According to r²SCAN on HSE06 geometries, a substitutional vanadium impurity at the aluminum site in corundum (Al2O3) (charge -1, spin 3/2, about C3 symmetry, nucleus: O with 3 Al at 1.80 to 1.92 Å and 1 V at 2.03 Å, 2.03 Å from the atom with the most spin, mean of 3 alike) (remark: in a test radical the isotropic part was over 25% off the all-electron value) has a ¹⁷O Fermi contact term of -0.43 MHz and a ¹⁷O dipolar hyperfine coupling T (A∥ = a_iso + 2T) of 0.79 MHz.
According to transition-state theory on r²SCAN+rVV10, a Zn monomer on W(100) (remark: this method missed its lab check on barriers; the slab's magnetism may be an artefact) has a hopping rate per path in the second easiest direction at 25 °C of 0.0043 s⁻¹, a hopping rate per path in the second easiest direction at 100 °C of 4.9 s⁻¹, a hopping rate per path in the second easiest direction at 250 °C of 15000 s⁻¹ and a hopping rate per path in the second easiest direction at 400 °C of 1.3e+06 s⁻¹.
At the G0W0@ωB97X-D3(BJ)//ωB97X-D3(BJ) level, gaseous Ru(CO)2(CNMe) (name: dicarbonyl(methyl isocyanide)ruthenium) (remark: not checked against measurements) shows an ionisation energy of occupied level 1, counted from the highest, degenerate levels grouped of 6.3 eV, an ionisation energy of occupied level 2, counted from the highest, degenerate levels grouped of 7.5 eV, an ionisation energy of occupied level 3, counted from the highest, degenerate levels grouped of 7.7 eV, an ionisation energy of occupied level 4, counted from the highest, degenerate levels grouped of 8.8 eV, an ionisation energy of occupied level 5, counted from the highest, degenerate levels grouped of 13.1 eV and an ionisation energy of occupied level 6, counted from the highest, degenerate levels grouped of 13.3 eV.
According to HSE06 on r²SCAN geometries, an O atom (bonded to 3 In; 2.31 Å from the defect) at interstitial H (charge -1; as a hydroxyl; nearest metals Ga at 2.6 Å, In at 2.7 Å, In at 2.8 Å, In at 3.0 Å and In at 3.4 Å) in amorphous In-Ga-Zn oxide (In:Ga:Zn = 3:2:1) (remark: such values missed their lab check; a learned potential made the glass; it may ionize in a larger cell; metals trap two of the electrons, and in HSE06 such forms are almost never as stable as charge +1) has a NQCC C_Q for ¹⁷O of 4.76 MHz.
According to r²SCAN, t-phase ZrO2 (P42/nmc) with 6.25% Nd (cation-site basis) and 1.56% compensating O vacancies (O-site basis) (clamped to the polar phase's (001) plane at -2% biaxial strain, in its own lowest orientation, one quasi-random Zr30Nd2O63 cell) (remark: the same calculation in r2SCAN+rVV10 missed its lab check) has a total energy difference with respect to the Pca2_1 ferroelectric film of -3.0 meV per formula unit.
At the rev-vdW-DF2 level, an ordered monolayer of the thiol C11H25NS (R-SH → RS* + ½ H2, R = 11-aminoundecyl) on clean Pt(111) single-crystal surface (3.75 molecules per nm², 1 per cell) (remark: this kind of calculation missed its lab check; such tilts were far too large) shows a tilt angle of the tails relative to the surface normal of 48 degrees.
At the RPBE on r²SCAN geometries level, the recoil ejection of Br from the surface of surface obtained by adding 8.4 Br atoms per nm² to bare Cu(110) (kick along the outward normal to the Br atom, which has 2 Br-Cu bonds to the surface and is outermost, 0.72 nm² cell at 0 K) (remark: the same calculation in r2SCAN missed its lab check on differences between elements' cohesive energies) shows an E_removal (neutral Br to infinite separation, unrelaxed) of 2.17 eV.
At the rev-vdW-DF2//r²SCAN+rVV10 level, the reaction Cl(g) + H* → HCl(g) (abstraction by a radical) at a surface Ge atom on H/Ge(001)-(2×1) (2.56 nm² cell) (remark: not checked against measurements; an electron probably moves on adsorption; other bonds change too; the surface has already gained unpaired spins) shows an adsorption energy before reaction (negative if bound) of -1.89 eV.
According to r²SCAN, Ti2AlN (space group P63/mmc) (MAX-phase structure, in shear on (10-10) along [-12-10], other stresses relaxed) has a shear-induced dilatation at 1.4% shear strain of 0.0 %, a shear-induced dilatation at 3.5% shear strain of 0.0 %, a shear-induced dilatation at 7% shear strain of 0.2 %, a shear-induced dilatation at 10.5% shear strain of 0.5 %, a shear-induced dilatation at 14% shear strain of 0.7 % and a shear-induced dilatation at 17.5% shear strain of 0.9 %.
According to HSE06 on r²SCAN+rVV10 geometries, wurtzite-structure Al0.67Sc0.33N containing 4.17 at.% zinc and 4.17 at.% hafnium relative to total cations (stress-free, one quasi-random Al28Sc16Hf2Zn2N48 cell, uniform polarization reversal through the layered hexagonal structure) (remark: not checked against measurements) has a polarization reversal barrier of 59.2 meV per formula unit.
At the ωB97M-V//ωB97X-D3(BJ) level, gas-phase ligand exchange between TaI5 and SiCl4 to form TaClI4 and SiCl3I (remark: not checked against measurements) shows an enthalpy of reaction at 298 K of 1.1 kJ/mol, a Gibbs free energy of reaction at 100 °C and 1 bar of -7.4 kJ/mol, a Gibbs free energy of reaction at 200 °C and 1 bar of -10.0 kJ/mol, a Gibbs free energy of reaction at 300 °C and 1 bar of -12.6 kJ/mol and a Gibbs free energy of reaction at 400 °C and 1 bar of -15.2 kJ/mol.
At the LAK on r²SCAN geometries level, an O atom (bonded to 4 In; 2.36 Å from the defect) at an O vacancy (charge 0; the missing O was bonded to 4 In; nearest metals In at 1.7 Å, In at 2.0 Å, In at 2.3 Å, In at 2.7 Å and In at 3.4 Å) in amorphous In2O3 (a-In2O3) (remark: such values missed their lab check; a learned potential made the glass) shows a NQCC C_Q for ¹⁷O of 1.34 MHz.
At the LAK on r²SCAN geometries level, an In atom (bonded to 5 O; 2.78 Å from the defect) at interstitial H (charge -1; as H on metal; nearest metals Zn at 1.6 Å, Zn at 1.7 Å, In at 2.8 Å, Zn at 2.8 Å and Zn at 3.3 Å) in amorphous In-Zn oxide (In:Zn = 1:2) (remark: such values missed their lab check, which had only other elements; a learned potential made the glass; usually not the lowest form at this charge) shows an indium-115 quadrupolar coupling C_Q of 265 MHz.
At the r²SCAN + one-dimensional multiphonon theory with HSE06 coupling level, a gallium-on-phosphorus antisite defect (Ga_{P}) in GaP (net spin 2 μB at charge 0 and 1 μB at charge -1) (remark: the spin is unsure; from an extrapolated curve; other routes probably dominate; such values missed their lab check badly, and real capture can be far faster) shows a hole trapping cross-section at 300 K, direct multiphonon mechanism, trap charge -1 before capture of 1.4e-16 cm².
According to r²SCAN with HSE06 band edges, Ir on Ta's site in Aurivillius-phase SrBi2Ta2O9 (space group Cmc21) (in the growth that favours it most, with chemical potentials relative to the elements of -0.71 eV for Ir and -8.93 eV for Ta) (remark: not checked against measurements) has a formation energy at the VBM for charge state +4 of -2.85 eV, a formation energy at the VBM for charge state +3 of -2.44 eV, a formation energy at the VBM for charge state +2 of -1.79 eV, a formation energy at the VBM for charge state +1 of -0.97 eV, a formation energy at the VBM for charge state 0 of 0.46 eV and a formation energy at the VBM for charge state -1 of 2.60 eV.
At the HSE06 level, an O atom (bonded to 1 Si at 1.64 Å and 2 Hf at 2.26 to 2.39 Å; 3.0 Å from the defect's centre; 1.4 Å into the amorphous HfO2 from the interface) at an O vacancy with added F (charge +1; 0.5 Å into the amorphous HfO2 from the interface) in a stack of (001)Si/HfO2 structure (remark: one small model of the interface) shows a net charge on O from ground-state IAO population analysis of -0.88 e.
At the r²SCAN level, N on O's site in ZrSiO4 (space group I41/amd) shows a nearest-neighbour N–O distance, charge state +5 of 1.15 angstrom, an off-centre displacement of the N atom at charge +5 of 1.55 angstrom, a nearest-neighbour N–O distance, charge state +4 of 1.17 angstrom and an off-centre displacement of the N atom at charge +4 of 1.24 angstrom.
At the RPBE//rev-vdW-DF2 level, the reaction Ti(CH2)(CH3)Cp2* → Ti(CH3)Cp2* + CH2* on Si-terminated TiSi(210) (axes b < c < a) shows a barrier height from the adsorbed reactant to the transition state of 0.82 eV.
At the HSE06 level, a lanthanum–aluminum defect pair (La_{Hf}–Al_{Zr}) in HfZrO4 (space group Pc) (polar orthorhombic phase, Hf and Zr in alternate (001) planes, charge -1, spin 1/2, about C1 symmetry, nucleus: O with 1 Al at 1.88 Å, 1 Hf at 2.11 Å, 1 O at 2.11 Å and 1 La at 2.49 Å, with the most spin) (remark: this charge is never the stable one) shows a ¹⁷O Fermi contact term of -59.4 MHz, a ¹⁷O dipolar hyperfine coupling T (A∥ = a_iso + 2T) of -79.2 MHz, a ¹⁷O C_Q of -7.69 MHz, an electric field gradient asymmetry parameter of 0.61, a net unpaired spin inside the atomic Voronoi polyhedron of 0.491 electrons and a PAW-sphere s spin population of the atom of 0.011 electrons.
According to DD-PBE0 on HSE06 geometries, a titanium–silicon defect pair (Ti_{Hf}–Si_{Hf}) in polar orthorhombic HfO2 (space group Pca21) (charge -3, spin 3/2, about C1 symmetry, nucleus: Ti with 7 O at 2.19 to 2.40 Å, part of the defect and with the most spin) (remark: transition-metal guests' couplings missed their lab check; a state with opposed spins is lower; the ground state is unsure; much of the isotropic part may be the PAW potential's error; the electron may be partly the host's own; the orbital term is left out, and may be large) has an isotropic part of the ⁴⁷Ti hyperfine tensor of 26.5 MHz.
According to r²SCAN ΔSCF on r²SCAN+rVV10 geometries, an O atom (in C10H24N3O3W; bonded to O and C) of the adsorbed product of the step O-W(NtBu)2(NMe2)* + O3 → O-W(NtBu)2(NMeCH2-OOOH)* (earlier: W(NtBu)2(NMe2)2 binds at O-H and loses NMe2 as HNMe2) on (101)-oriented α-cristobalite SiO2 with a single-silanol surface concentration of 4.9 × 10¹⁴ cm⁻² (coverage 0.61 per nm²) (remark: not checked against measurements; the product may have lower forms) has an O 1s BE shift due to initial-state effects (reference: O attached to one O in an isolated O3 molecule) of -0.57 eV.
According to PBEsol, vacancy-compensated Sc-doped Pca2₁ HfO2, Sc on 12.5% of cation sites and vacancies on 3.12% of O sites ((001) film at +2% biaxial strain, one quasi-random Hf28Sc4O62 cell, uniform polarization reversal with the polar and spacer layers swapping roles) (remark: the same calculation in r2SCAN+rVV10 missed its lab check; real films switch at far lower fields) has a forward intrinsic coercive field (maximum-slope estimate from the switching path) of 22.6 MV/cm and an ideal coercive field from the steepest point of the switching energy profile, backward of 15.9 MV/cm.
At the HSE06 + one-dimensional multiphonon theory level, a manganese–gold defect pair (Mn_{i}–Au_{Si}) in Si (net spin 4 μB at charge 0 and 5 μB at charge -1) (remark: other routes probably dominate; such values missed their lab check badly, and real capture can be far faster) shows an electron capture cross-section σ_n at 300 K via direct multiphonon emission, defect charge q = 0 before capture of 2.3e-18 cm², an electron capture cross-section σ_n at 150 K via direct multiphonon emission, defect charge q = 0 before capture of 2.7e-19 cm², an electron capture cross-section σ_n at 450 K via direct multiphonon emission, defect charge q = 0 before capture of 7.3e-18 cm², a direct multiphonon electron capture coefficient at 300 K for the defect in charge state 0 of 4.7e-11 cm³/s and a local Arrhenius activation energy of the electron-capture cross-section σ_n at about 300 K, trap charge 0 before capture of 0.08 eV.
At the r²SCAN level, an ordered alloy formed by replacing 1 out of every 16 Ru atoms with Sc in Ru (space group P63/mmc) (neutral Ru15Sc cell of symmetry P-6m2, in tension along [0001], other stresses relaxed) (remark: run without spin, though a magnetic state lies lower at the highest stress) shows a true axial stress σ_t under 1% tensile strain of 4.68 GPa, a true axial stress σ_t under 2.5% tensile strain of 11.1 GPa, a true axial stress σ_t under 5% tensile strain of 20.1 GPa, a true axial stress σ_t under 7.5% tensile strain of 27.0 GPa, a true axial stress σ_t under 10% tensile strain of 30.4 GPa and a true axial stress σ_t under 12.5% tensile strain of 31.1 GPa.
According to DD-RSH-CAM, a substitutional antimony impurity at the cadmium site (Sb_{Cd}) in Mg3CdTe4 (space group P-43m) (an ordered alloy) has a nearest-neighbour Sb–Te distance, charge state 0 of 2.95 angstrom, an off-centre displacement of the Sb atom at charge 0 of 0.82 angstrom, a nearest-neighbour Sb–Te distance, charge state -1 of 2.97 angstrom, an off-centre displacement of the Sb atom at charge -1 of 1.07 angstrom, a nearest-neighbour Sb–Te distance, charge state -2 of 2.93 angstrom and an off-centre displacement of the Sb atom at charge -2 of 1.67 angstrom.
At the rev-vdW-DF2//r²SCAN+rVV10 level, the etch step *GaCl + HCl(g) → *GaCl-Cl + H (on 1 As), where Cl is shared with Ga (HCl splitting its H-Cl bond; once the site has reacted with 1 HCl) on clean GaAs(110) surface (1.35 nm² cell) (remark: not checked against measurements; a barrierless path may exist; a higher saddle may lie on the way; a lower path may exist; the molecule first splits at other atoms; the saddle covers only a later part of the step) shows an activation energy E_a referenced to the path's starting point of 0.86 eV and an energy of the transition state with respect to the infinitely separated reactants of -0.20 eV.
At the BEEF-vdW on rev-vdW-DF2 geometries level, an ordered monolayer of the amine C6H7N (R-NH2 → RNH2*, R = phenyl) on clean Ta(110) single-crystal surface (5.21 molecules per nm², 2 per cell) (remark: not checked against measurements; not every molecule is bonded to the surface) shows a reaction energy per molecule relative to the uncoated surface and gas-phase molecules (negative = favorable) of -0.60 eV.
According to r²SCAN + transition-state theory, a-In-Ga-Sn-O (In:Ga:Sn = 4:1:1) containing an H_i defect (155-atom sample no. 6) (remark: a learned potential made the glass; not checked against measurements) has an isotope ratio of diffusion coefficients D_H/D_D at T = 100 °C of 0.9, an isotope ratio of diffusion coefficients D_H/D_D at T = 200 °C of 1.0, an isotope ratio of diffusion coefficients D_H/D_D at T = 300 °C of 1.0 and an isotope ratio of diffusion coefficients D_H/D_D at T = 400 °C of 1.0.
According to ωB97M-V/C-PCM//B3LYP-D4, Si-Si bond cleavage in Si(SiH3)F2-SiH3 (a cluster model of silicon) by F⁻ in aqueous solution (2 further explicit waters, etchant at 1 mol/L, associative path) (remark: this method missed its lab check; the change with temperature is unreliable) has a log10 of the Eyring rate constant per bond (s⁻¹) at 80 °C and 1 M etchant of 4.9.
According to ωB97M-V/SMD//B3LYP-D4, the aqueous cleavage of the Si-C bond of Si(OH)3-CH3 (a cluster model of a low-k organosilicate) by OH⁻ (1 further explicit water, etchant at 1 mol/L, associative path) (remark: this method missed its lab check; the change with temperature is unreliable; B3LYP-D4 and ωB97M-V disagree, so the saddle may be misplaced; with so few waters the barrier may be far off) has an activation free energy at 80 °C (largest rise from the reactants or any earlier minimum) of 109.3 kJ/mol and a log10 of the Eyring rate constant per bond (s⁻¹) at 80 °C and 1 M etchant of -3.3.
According to r²SCAN, a germanium–aluminum defect pair (Ge_{La}–Al_{La}) in hexagonal La2O3 (space group P-3m1) (charge -3, at a 4-fold site of O, C1 symmetry, local vibrational mode: the highest of 4, mainly a stretch of O-Al) has a fraction of the mode's kinetic energy on one O atom 1.75 Å from the defect Al atom of 0.55, a fraction of the mode's kinetic energy localized on the defect's Al atom of 0.41 and an angle of the mode eigenvector to the crystallographic c axis at the defect's aluminum atom of 64 degrees.
At the rev-vdW-DF2 level, the reaction Co(iPr-dad)2(g) + 8 SiH2I2(g) → CoSi2(s) + 2 CH3CCH(g) + 3 C2H4(g) + 6 SiI2(g) + 4 HCN(g) + 10 H2(g) + 4 HI(g) (iPr-dad: 1,4-diisopropyl-1,4-diazabutadiene) (remark: this method missed its lab check, putting depositions too far uphill) shows an electronic energy change of the reaction, ΔE of 21.91 eV, a ΔG at 200 °C with each gas at 1 bar of 5.83 eV, a ΔG at 300 °C with each gas at 1 bar of 2.94 eV and a ΔG at 400 °C with each gas at 1 bar of 0.04 eV.